GaAlN₂ (P3m1), (112̄0) biaxial strain, ε = -0.75% by r2SCAN meta-GGA -> mean electron mass 0.25 m_e
pyrite-type RuS2 (Pa-3), -3% uniaxial strain along [111] by GGA-PBE -> mean electron mass 0.35 m_e
Na₄Br₃Cl (Pm3̄m), (001) biaxial strain, ε = +2% by GGA-PBEsol -> mean electron mass 0.33 m_e
ZnCdSe₂ (P3m1) by r2SCAN meta-GGA -> mean electron mass 0.10 m_e
Cd₂ZnSe₃ (I4̄m2), (001) biaxial strain, ε = -2% by GGA-PBE -> mean electron mass 0.06 m_e
GaAl₇N₈ (P3m1), 3 GPa by GGA-PBE -> mean electron mass 0.32 m_e
LaZrNO2 (Pmma) by r2SCAN meta-GGA -> mean electron mass 0.56 m_e
Cd₂SeS (P4̄m2), uniaxial [100] strain of +2% by GGA-PBEsol -> mean electron mass 0.08 m_e
GaAlInN₃ (P3m1) by GGA-PBEsol -> mean electron mass 0.28 m_e
Sn₂GeSi₃N₈ (Pm) by r2SCAN meta-GGA -> mean electron mass 0.34 m_e
SiO₂ (Ama2), +2% equibiaxial strain in (100), other strain components zero by GLLB-SC -> mean electron mass 0.60 m_e; vs expt.: SiO2 (amorphous): electron mass = 0.5 m_e (film, tunnelling effective mass, thermally grown thin oxide, Fowler-Nordheim tunnelling)
Hf₄S₇Se (P3m1), (0001) biaxial strain, ε = -2.25% by r2SCAN+rVV10 -> mean electron mass 0.48 m_e